First-principles data

revPBE predicts that the orthorhombic Si4TiZr(010) surface [#38] (film thickness 3.6 Å) has a DOS within ~0.2 eV of EF of 0.966 states/eV per atom.
WC gives the fcc copper(110) surface (film thickness 6.3 Å) (remark: doubtful) a DOS within ~0.2 eV of EF of 0.355 states/eV per atom.
PBEsol gives the (010) surface of Fe3PtPdNi [Amm2] (5.5 Å film) a DOS within ~0.2 eV of EF of 0.921 states/eV per atom, a spin polarization P close to the Fermi level of -59.26 % and a max. atomic spin moment ms of 3.081 μB.
LDA predicts that the tetragonal CN2Nb2Ta(110) surface [#107] (film thickness 8.8 Å) has a DOS within ~0.2 eV of EF of 0.410 states/eV per atom.
PBEsol gives the rhombohedral AuInSn(11-20) surface [#166] (film thickness 7.0 Å) (remark: doubtful) a DOS within ~0.2 eV of EF of 0.441 states/eV per atom.
PBEsol gives a (11-20)-oriented film of Zr (zirconium) (≈8-Å-thick layer) a DOS within ~0.2 eV of EF of 1.201 states/eV per atom.
PW91 gives the (001) surface of rock-salt InAs [Fm-3m] (14.1 Å film) a DOS within ~0.2 eV of EF of 0.668 states/eV per atom.
PBEsol gives the trigonal Al2C2TiV3(11-20) surface [#156] (film thickness 4.4 Å) a DOS within ~0.2 eV of EF of 0.560 states/eV per atom.
PBE gives tetragonal Co2HfSi2 [#139] a DOS within ~0.2 eV of EF of 0.495 states/eV per atom.
PBEsol predicts that the rhombohedral CoRh(10-10) surface [#166] (film thickness 3.8 Å) has a DOS within ~0.2 eV of EF of 1.638 states/eV per atom, a spin polarization P close to the Fermi level of -41.26 % and a max. atomic spin moment ms of 2.078 μB.
PBE+D3(BJ) predicts that SnPtSe4 [P2/m] (remark: doubtful) has a DOS within ~0.2 eV of EF of 0.090 states/eV per atom.
WC predicts that Ta [Im-3m] has a DOS within ~0.2 eV of EF of 1.311 states/eV per atom and a mean Fermi speed of 6.152 10⁵ m/s.
LDA gives monoclinic NbSe4W [#8] a DOS within ~0.2 eV of EF of 0.505 states/eV per atom.
PBEsol predicts that tetragonal AuCuSn [#139] has a DOS within ~0.2 eV of EF of 0.299 states/eV per atom.
PBEsol gives the (010) surface of CoPtNiAl3 [Amm2] (6.2 Å film) a DOS within ~0.2 eV of EF of 0.546 states/eV per atom and a spin polarization P close to the Fermi level of 0.88 %.
RPBE gives the fcc aluminium(001) surface (film thickness 12.1 Å) a DOS within ~0.2 eV of EF of 0.419 states/eV per atom.
WC predicts that the orthorhombic CoCuNi2(110) surface [#25] (film thickness 4.0 Å) has a DOS within ~0.2 eV of EF of 1.218 states/eV per atom, a spin polarization P close to the Fermi level of -70.84 % and a max. atomic spin moment ms of 1.807 μB.
PBE predicts that a (001)-oriented film of In (indium metal) (≈13-Å-thick layer) (remark: doubtful) has a DOS within ~0.2 eV of EF of 0.650 states/eV per atom.
PBE gives a (11-20)-oriented film of Ca2N (calcium subnitride) (ca. 9 Å thick, outermost calcium exchanged for strontium) a DOS within ~0.2 eV of EF of 0.387 states/eV per atom.
PBE predicts that the (110) surface of PtNi4Al5 [P4/mmm] (6.1 Å film) has a DOS within ~0.2 eV of EF of 0.464 states/eV per atom.
PBE+D3(BJ) predicts that 2H-TaS2 [P63/mmc] has a DOS within ~0.2 eV of EF of 0.752 states/eV per atom.
WC predicts that the (110) facet of white tin (elemental tin) (film thickness 4.2 Å) (remark: doubtful) has a DOS within ~0.2 eV of EF of 0.571 states/eV per atom.
PBE+D3(BJ) gives the (010) surface of LiAuAsCl [Pmmn] (9.5 Å film) a DOS within ~0.2 eV of EF of 0.151 states/eV per atom.
PBEsol gives the orthorhombic BaSr(010) surface [#65] (film thickness 10.1 Å) a DOS within ~0.2 eV of EF of 1.195 states/eV per atom.
PBEsol gives the tetragonal NZr2(100) surface [#136] (film thickness 13.4 Å) a DOS within ~0.2 eV of EF of 0.812 states/eV per atom.
PBE+D3(BJ) gives the antifluorite dimagnesium stannide(110) surface [#225] (film thickness 7.1 Å) (remark: doubtful) a DOS within ~0.2 eV of EF of 0.229 states/eV per atom.
PBE predicts that a (110)-oriented film of BP (boron monophosphide) (ca. 10 Å thick, outermost phosphorus exchanged for antimony) has a DOS within ~0.2 eV of EF of 0.182 states/eV per atom.
PBE gives the fluorite-type cobalt disilicide(111) surface [#225] (film thickness 15.3 Å) a DOS within ~0.2 eV of EF of 0.458 states/eV per atom.
PBE predicts that the orthorhombic NbO4Ti(100) surface [#65] (film thickness 6.6 Å) has a DOS within ~0.2 eV of EF of 0.442 states/eV per atom.
PBEsol predicts that the tetragonal AgHf2(100) surface [#139] (film thickness 8.0 Å) has a DOS within ~0.2 eV of EF of 0.996 states/eV per atom.
PBE predicts that a (100) film of Ta4NbC5 (about 9 Å thick ({211} on the underlying cubic axes), with W for the outermost Ta) has a DOS within ~0.2 eV of EF of 0.415 states/eV per atom.
LDA predicts that tetragonal FeS (ferrous sulfide) [#129] has a DOS within ~0.2 eV of EF of 0.536 states/eV per atom and a mean Fermi speed of 3.097 10⁵ m/s.